At the r2SCAN ΔSCF level, a vacant As site complexed with a C atom occupying an As lattice site in AlAs (aluminum arsenide) (charge +2, atom: Al with 1 C at 1.95 Å and 2 As at 2.46 Å, 1.9 Å from the defect) (remark: such values missed their lab check, which had only other elements; one k-point can split like atoms by about 0.3 eV) shows a core-level Al 2p binding-energy shift (relative to the perfect crystal) of 1.06 eV, an initial-state part of the Al 2p shift (relative to the perfect crystal) of 0.92 eV and a final-state (screening) part of the Al 2p shift (relative to the perfect crystal) of 0.14 eV.
According to HSE06 ΔSCF, an Al atom (bonded to 5 O at 1.86 to 2.02 Å; 2.9 Å from the defect's centre; 4.3 Å into the amorphous Al2O3 from the interface at the C face (000-1) of 4H-SiC) at an O vacancy (charge +2; 5.3 Å into the amorphous Al2O3 from the interface at the C face (000-1) of 4H-SiC) in a stack of 4H-SiC(0001)/Al2O3 interface structure (remark: atoms' shifts narrowly missed their lab check; one small model of the interface; includes a wider rearrangement of the stack; the frozen core made Al's shifts 12% off in test molecules) has a core-level Al 2p binding-energy shift (relative to the mean line inside the amorphous Al2O3 without the defect) of 2.01 eV.